Calculated properties

RS-DDH gives C20H10N2 [P-1] (at 4 GPa) a theoretical band gap of 1.71 eV.

HSEsol predicts that AlCuNi [Imma] (external pressure of 1.5 GPa) has a theoretical band gap of 0.00 eV.

r²SCAN gives Re5Fe3 [Cmmm] a theoretical band gap of 0.00 eV.

HISS gives Nb$_{4}$Se$_{3}$S$_{5}$ [Cm] (Cm configuration, 50% heteroatomic pairs) a theoretical band gap of 0.00 eV.

HSEsol gives Sc6MgZnO2 [Fm-3m] (+1.6% biaxial strain in the (110) plane, other dimensions held) a theoretical band gap of 0.00 eV.

M06-SX predicts that CrSi [P2$_{1}$/c] has a theoretical band gap of 0.00 eV. Experiment gives CrSi (P213) a band gap of 0 eV (metallic, no gap).

HSE06+D3 gives Bi$_{2}$Sr$_{3}$S$_{6}$ [R$\bar{3}$m] (lattice parameters set to Sr$_{3}$Bi$_{2}$Se$_{6}$ values) (remark: doubtful: a control may not isolate what it is meant to, or may not be quite as described) a theoretical band gap of 2.08 eV.

r²SCAN predicts that RhCo$_{4}$Ir$_{3}$ [P4mm] has a theoretical band gap of 0.00 eV.